Simulation summary

DFT (PBEsol) run on wurtzite AlN with O on 6.25% of the anion sites and compensating vacancies on 2.08% of the cation sites, (0001) film at +3% biaxial strain, Al47N45O3 cell, uniform polarization reversal through the layered hexagonal structure (remark: the same calculation in r2SCAN+rVV10 missed its lab check; real films switch at far lower fields) finished: intrinsic coercive field from the path's steepest slope (forward) = 20.3 MV/cm, intrinsic coercive field from the path's steepest slope (backward) = 20.3 MV/cm
DFT (LDA) run on wurtzite GaN co-doped with Ca (16.7% of cation sites) and Hf (16.7% of cation sites), ε = -2% (biaxial), (0001) film, Ga32Ca8Hf8N48 SQS supercell, collective wurtzite-to-wurtzite inversion via the layered-hexagonal geometry (remark: the same calculation in r2SCAN+rVV10 missed its lab check; real films switch at far lower fields) finished: intrinsic coercive field from the path's steepest slope (forward) = 31.4 MV/cm, intrinsic coercive field from the path's steepest slope (backward) = 36.8 MV/cm
r²SCAN+rVV10 run on orthorhombic Pca2_1 ZrO2 with Al and Si on 6.25% and 3.12% of the cation sites and compensating V_O on 1.56% of the O sites, unstressed, one Zr29Al2SiO63 SQS, uniform polarization inversion, SA-type oxygen displacement across the cation planes, Pbcm structure on the path (remark: this method missed its lab check; the polar phase is strongly distorted; real films switch at far lower fields) finished: intrinsic coercive field from the path's steepest slope (forward) = 13.9 MV/cm, intrinsic coercive field from the path's steepest slope (backward) = 31.9 MV/cm
DFT (LDA) run on ZrO2 in the polar orthorhombic Pca2_1 phase, +1% biaxially strained (101) film, homogeneous polarization reversal, O ions traversing the metal planes, Pbcm path (remark: the same calculation in r2SCAN+rVV10 missed its lab check; real films switch at far lower fields) finished: intrinsic coercive field from the path's steepest slope (forward) = 16.0 MV/cm, intrinsic coercive field from the path's steepest slope (backward) = 15.8 MV/cm
DFT (LDA) run on wurtzite-structure AlN with 8.33% of its cation sites occupied by Y, ε = +1% (biaxial), (0001) film, Al44Y4N48 SQS supercell, collective wurtzite-to-wurtzite inversion via the layered-hexagonal geometry (remark: the same calculation in r2SCAN+rVV10 missed its lab check; real films switch at far lower fields) finished: intrinsic coercive field from the path's steepest slope (forward) = 29.1 MV/cm, intrinsic coercive field from the path's steepest slope (backward) = 29.0 MV/cm
DFT (r2SCAN) run on polar orthorhombic (Pca21) Hf0.5Zr0.5O2 with Zn on 3.12% of the cation sites and W on 3.12% of the cation sites, stress-free, one quasi-random Hf15Zr15ZnWO64 cell, uniform polarization reversal with oxygen crossing the cation planes, through Pbcm (remark: the same calculation in r2SCAN+rVV10 missed its lab check; real films switch at far lower fields) finished: intrinsic coercive field from the path's steepest slope (forward) = 16.5 MV/cm, intrinsic coercive field from the path's steepest slope (backward) = 16.4 MV/cm
DFT (PBEsol) run on wurtzite AlN co-doped with Li (8.33% of cation sites) and P (8.33% of cation sites), stress-free, one Al40Li4P4N48 SQS, homogeneous ferroelectric reversal along the path through the layered-hexagonal nonpolar reference (remark: the same calculation in r2SCAN+rVV10 missed its lab check; real films switch at far lower fields) finished: intrinsic coercive field from the path's steepest slope (forward) = 19.6 MV/cm, intrinsic coercive field from the path's steepest slope (backward) = 19.0 MV/cm
DFT (LDA) run on wurtzite AlN co-doped with Zn (8.33% of cation sites) and Hf (8.33% of cation sites), ε = -2% (biaxial), (0001) film, Al40Zn4Hf4N48 SQS supercell, collective wurtzite-to-wurtzite inversion via the layered-hexagonal geometry (remark: the same calculation in r2SCAN+rVV10 missed its lab check; real films switch at far lower fields) finished: intrinsic coercive field from the path's steepest slope (forward) = 39.4 MV/cm, intrinsic coercive field from the path's steepest slope (backward) = 39.2 MV/cm
DFT (LDA) run on wz-ZnO alloyed with S at an anion fraction of 8.33%, zero stress, Zn48O44S4 supercell, homogeneous polarization switching via the layered hexagonal phase (remark: the same calculation in r2SCAN+rVV10 missed its lab check; real films switch at far lower fields) finished: intrinsic coercive field from the path's steepest slope (forward) = 24.2 MV/cm, intrinsic coercive field from the path's steepest slope (backward) = 24.3 MV/cm
DFT (PBEsol) run on wurtzite GaN co-doped with Zn (6.25% of cation sites) and W (2.08% of cation sites), stress-free, one Ga44Zn3WN48 SQS, homogeneous ferroelectric reversal along the path through the layered-hexagonal nonpolar reference (remark: the same calculation in r2SCAN+rVV10 missed its lab check; real films switch at far lower fields) finished: intrinsic coercive field from the path's steepest slope (forward) = 34.1 MV/cm, intrinsic coercive field from the path's steepest slope (backward) = 35.2 MV/cm
r²SCAN+rVV10 run on vacancy-compensated Mg-doped Pca2₁ Hf0.5Zr0.5O2, Mg on 6.25% of cation sites and vacancies on 3.12% of O sites, (001) epitaxial film, biaxial strain of +2%, alloy modelled by one Hf15Zr15Mg2O62 SQS, spatially uniform switching by oxygen transit through the metal planes, via Pbcm (remark: this method missed its lab check; real films switch at far lower fields) finished: intrinsic coercive field from the path's steepest slope (forward) = 25.0 MV/cm, intrinsic coercive field from the path's steepest slope (backward) = 12.3 MV/cm
DFT (PBEsol) run on polar orthorhombic (Pca21) Hf0.5Zr0.5O2 with Sc on 3.12% of the cation sites and H on 1.56% of the anion sites, stress-free, one quasi-random Zr16Hf15ScO63H cell, uniform polarization reversal through the tetragonal structure (remark: the same calculation in r2SCAN+rVV10 missed its lab check; real films switch at far lower fields) finished: intrinsic coercive field from the path's steepest slope (forward) = 13.5 MV/cm, intrinsic coercive field from the path's steepest slope (backward) = 13.2 MV/cm
DFT (LDA) run on wurtzite Al0.67Sc0.33N co-doped with Zn (8.33% of cation sites) and Ti (8.33% of cation sites), stress-free, one Al24Sc16Ti4Zn4N48 SQS, homogeneous ferroelectric reversal along the path through the layered-hexagonal nonpolar reference (remark: the same calculation in r2SCAN+rVV10 missed its lab check; real films switch at far lower fields) finished: intrinsic coercive field from the path's steepest slope (forward) = 3.0 MV/cm, intrinsic coercive field from the path's steepest slope (backward) = 1.5 MV/cm
DFT (PBEsol) run on vacancy-compensated Sr-doped Pca2₁ Hf0.75Zr0.25O2, Sr on 6.25% of cation sites and vacancies on 3.12% of O sites, unstressed, one Hf23Zr7Sr2O62 SQS, uniform polarization inversion, SA-type oxygen displacement across the cation planes, Pbcm structure on the path (remark: the same calculation in r2SCAN+rVV10 missed its lab check; real films switch at far lower fields) finished: intrinsic coercive field from the path's steepest slope (forward) = 18.1 MV/cm, intrinsic coercive field from the path's steepest slope (backward) = 18.0 MV/cm
DFT (r2SCAN) run on polar orthorhombic (Pca21) Hf0.5Zr0.5O2 with Tm on 6.25% of the cation sites and compensating vacancies on 1.56% of the O sites, stress-free, one quasi-random Hf15Zr15Tm2O63 cell, uniform polarization reversal through the tetragonal structure (remark: the same calculation in r2SCAN+rVV10 missed its lab check; real films switch at far lower fields) finished: intrinsic coercive field from the path's steepest slope (forward) = 11.1 MV/cm, intrinsic coercive field from the path's steepest slope (backward) = 8.9 MV/cm
DFT (PBEsol) run on wurtzite GaN co-doped with Be (16.7% of cation sites) and Hf (16.7% of cation sites), stress-free, one Ga32Be8Hf8N48 SQS, homogeneous ferroelectric reversal along the path through the layered-hexagonal nonpolar reference (remark: the same calculation in r2SCAN+rVV10 missed its lab check; real films switch at far lower fields) finished: intrinsic coercive field from the path's steepest slope (forward) = 24.0 MV/cm, intrinsic coercive field from the path's steepest slope (backward) = 23.5 MV/cm
DFT (LDA) run on polar orthorhombic (Pca21) Hf0.5Zr0.5O2 with Sr on 6.25% of the cation sites and compensating vacancies on 3.12% of the O sites, (001) film at 0% biaxial strain, one quasi-random Hf15Zr15Sr2O62 cell, uniform polarization reversal with the polar and spacer layers swapping roles (remark: the same calculation in r2SCAN+rVV10 missed its lab check; real films switch at far lower fields) finished: intrinsic coercive field from the path's steepest slope (forward) = 6.6 MV/cm, intrinsic coercive field from the path's steepest slope (backward) = 3.2 MV/cm
DFT (PBEsol) run on polar orthorhombic (Pca21) Hf0.5Zr0.5O2 with Ta on 12.5% of the cation sites and N on 6.25% of the anion sites, stress-free, one quasi-random Hf14Zr14Ta4O60N4 cell, uniform polarization reversal with oxygen crossing the cation planes, through Pbcm (remark: the same calculation in r2SCAN+rVV10 missed its lab check; real films switch at far lower fields) finished: intrinsic coercive field from the path's steepest slope (forward) = 16.1 MV/cm, intrinsic coercive field from the path's steepest slope (backward) = 16.3 MV/cm
r²SCAN+rVV10 run on vacancy-compensated Y-doped Pca2₁ HfO2, Y on 6.25% of cation sites and vacancies on 1.56% of O sites, (001) film with ε_xx = ε_yy = +1% in the film plane, one Hf30Y2O63 SQS supercell, homogeneous reversal, former spacer layers carrying the polarization afterwards and former polar layers acting as spacers (remark: this method missed its lab check; real films switch at far lower fields) finished: intrinsic coercive field from the path's steepest slope (forward) = 20.6 MV/cm, intrinsic coercive field from the path's steepest slope (backward) = 17.7 MV/cm
r²SCAN+rVV10 run on wurtzite AlN co-doped with Zn (8.33% of cation sites) and Ti (8.33% of cation sites), ε = -1% (biaxial), (0001) film, Al40Zn4Ti4N48 SQS supercell, collective wurtzite-to-wurtzite inversion via the layered-hexagonal geometry (remark: this method missed its lab check; real films switch at far lower fields) finished: intrinsic coercive field from the path's steepest slope (forward) = 35.9 MV/cm, intrinsic coercive field from the path's steepest slope (backward) = 35.1 MV/cm
r²SCAN+rVV10 run on vacancy-compensated Mg-doped Pca2₁ Hf0.5Zr0.5O2, Mg on 3.12% of cation sites and vacancies on 1.56% of O sites, (001) film with ε_xx = ε_yy = +1% in the film plane, one Zr16Hf15MgO63 SQS supercell, homogeneous reversal, former spacer layers carrying the polarization afterwards and former polar layers acting as spacers (remark: this method missed its lab check; real films switch at far lower fields) finished: intrinsic coercive field from the path's steepest slope (forward) = 24.1 MV/cm, intrinsic coercive field from the path's steepest slope (backward) = 30.1 MV/cm
DFT (r2SCAN) run on Pca2₁ ZrO2 with La on 12.5% and Mo on 6.25% of the cation sites, unstressed, one Zr26La4Mo2O64 SQS, uniform polarization inversion, SA-type oxygen displacement across the cation planes, Pbcm structure on the path (remark: the same calculation in r2SCAN+rVV10 missed its lab check; real films switch at far lower fields) finished: intrinsic coercive field from the path's steepest slope (forward) = 14.8 MV/cm, intrinsic coercive field from the path's steepest slope (backward) = 19.2 MV/cm
DFT (PBEsol) run on orthorhombic Pca2_1 HfO2 with La and Y on 3.12% and 3.12% of the cation sites and compensating V_O on 1.56% of the O sites, unstressed, one Hf30LaYO63 SQS, uniform polarization inversion, SA-type oxygen displacement across the cation planes, Pbcm structure on the path (remark: the same calculation in r2SCAN+rVV10 missed its lab check; real films switch at far lower fields) finished: intrinsic coercive field from the path's steepest slope (forward) = 18.4 MV/cm, intrinsic coercive field from the path's steepest slope (backward) = 18.5 MV/cm
r²SCAN+rVV10 run on polar orthorhombic (Pca21) ZrO2 with uncompensated vacancies on 1.56% of the O sites, (111) film at -2% biaxial strain, Zr32O63 cell, uniform polarization reversal with the polar and spacer layers swapping roles (remark: this method missed its lab check; real films switch at far lower fields) finished: intrinsic coercive field from the path's steepest slope (forward) = 8.4 MV/cm, intrinsic coercive field from the path's steepest slope (backward) = 7.2 MV/cm